Calculated properties

crystal; space group; method; energy relative to the ordered R3̄m structure [meV atom⁻¹]
tetragonal ordered Ba₀.₅Sr₀.₅F₂; No. 123; SevenNet-0+D3(BJ) (machine-learned potential); -0.702